Simulation summary

With r²SCAN, we obtain for an O atom (bonded to 1 In and 2 Ga; 3.02 Å from the defect) at interstitial H (charge +1; as a hydroxyl; nearest metals Ga at 2.5 Å, In at 2.6 Å, In at 2.8 Å, In at 3.1 Å and In at 3.3 Å) in amorphous In-Ga-Zn-O (In:Ga:Zn = 3:2:1) (remark: not checked against measurements; a learned potential made the glass; without the cell's charged background, about 0.2 eV higher per unit of positive charge; with the core hole its sign may differ) an initial-state O 1s binding-energy shift (relative to its element's mean in the defect-free film) of -0.06 eV and an initial-state O 1s binding-energy shift (relative to the same atom without the defect) of 0.08 eV. With r²SCAN, we obtain for an O atom (bonded to 3 Ga; 2.86 Å from the defect) at an O vacancy holding one H (charge -1; as H on metal; the missing O was bonded to 1 In and 2 Ga; nearest metals Ga at 1.8 Å, Ga at 2.0 Å, In at 2.5 Å, Zn at 3.3 Å and Ga at 3.4 Å) in amorphous In-Ga-Zn-O (In:Ga:Zn = 1:4:1) (remark: not checked against measurements; a learned potential made the glass; it may ionize in a larger cell; metals trap two of the electrons, and in HSE06 such forms are almost never as stable as charge +1; without the cell's charged background, about 0.2 eV higher per unit of positive charge; with the core hole its sign may differ) an initial-state O 1s binding-energy shift (relative to its element's mean in the defect-free film) of -0.08 eV and an initial-state O 1s binding-energy shift (relative to the same atom without the defect) of 0.12 eV.